- LaScPd2Zn2 (P-3m1): r2SCAN abs(CQ) for Sc 11.8 MHz, Sc NQR frequency ν_NQR (highest line) 2.53 MHz, electric field gradient Vzz at Pd 8.52 ×10²¹ V/m², EFG asymmetry parameter η at the Pd site 0.00, abs(CQ) for Pd 136 MHz, Pd NQR frequency ν_NQR (highest line) 40.8 MHz
- monoclinic Al1 Bi2 Ga1 O6 (P2_1/c): r2SCAN abs(CQ) for Ga 0.846 MHz, Ga NQR frequency ν_NQR (highest line) 0.472 MHz, electric field gradient Vzz at Al 0.062 ×10²¹ V/m², EFG asymmetry parameter η at the Al site 0.85, abs(CQ) for Al 0.219 MHz, Al NQR frequency ν_NQR (highest line) 0.059 MHz
- tetragonal Bi2 Br1 La1 O4 (P4/mmm): r2SCAN abs(CQ) for Bi 181 MHz, Bi NQR frequency ν_NQR (highest line) 30.2 MHz, electric field gradient Vzz at O 7.87 ×10²¹ V/m², EFG asymmetry parameter η at the O site 0.84, abs(CQ) for O 4.87 MHz, O NQR frequency ν_NQR (highest line) 1.32 MHz
- hexagonal Bi3 Ga1 Zr5 (P6_3/mcm): r2SCAN abs(CQ) for Bi 158 MHz, Bi NQR frequency ν_NQR (highest line) 25.6 MHz
- VMnCoGa (P-43m): r2SCAN abs(CQ) for Ga 1.44 MHz, Ga NQR frequency ν_NQR (highest line) 0.719 MHz
- tetragonal Ge1 Mg2 S4 (I-42m): r2SCAN abs(CQ) for Ge 6.81 MHz, Ge NQR frequency ν_NQR (highest line) 1.14 MHz, electric field gradient Vzz at S 14.1 ×10²¹ V/m², EFG asymmetry parameter η at the S site 0.36, abs(CQ) for S 23.6 MHz, S NQR frequency ν_NQR (highest line) 12.1 MHz
- orthorhombic Cr1 Fe2 V1 (Cmm2): r2SCAN abs(CQ) for Cr 1.99 MHz, Cr NQR frequency ν_NQR (highest line) 1.04 MHz
- monoclinic C3 Nb2 Sc2 (C2/m): r2SCAN abs(CQ) for Nb 65.3 MHz, Nb NQR frequency ν_NQR (highest line) 10.9 MHz
- tetragonal Cu2 Ti1 Zn1 (P4/mmm): r2SCAN abs(CQ) for Cu 4.43 MHz, Cu NQR frequency ν_NQR (highest line) 2.22 MHz, electric field gradient Vzz at Zn -0.09 ×10²¹ V/m², EFG asymmetry parameter η at the Zn site 0.00, abs(CQ) for Zn 0.260 MHz, Zn NQR frequency ν_NQR (highest line) 0.078 MHz
- orthorhombic In2 S4 Sr1 (Cmcm): r2SCAN abs(CQ) for In 250 MHz, In NQR frequency ν_NQR (highest line) 41.6 MHz
- CsRb2Bi2Cl9 (P-3m1): r2SCAN+rVV10 abs(CQ) for Rb 1.55 MHz, Rb NQR frequency ν_NQR (highest line) 0.773 MHz, electric field gradient Vzz at Bi -4.70 ×10²¹ V/m², EFG asymmetry parameter η at the Bi site 0.00, abs(CQ) for Bi 48.0 MHz, Bi NQR frequency ν_NQR (highest line) 8.00 MHz
- BaMo3Te3 (P63/m): r2SCAN+rVV10 abs(CQ) for Mo 3.66 MHz, Mo NQR frequency ν_NQR (highest line) 0.973 MHz, electric field gradient Vzz at Te -15.5 ×10²¹ V/m², EFG asymmetry parameter η at the Te site 0.81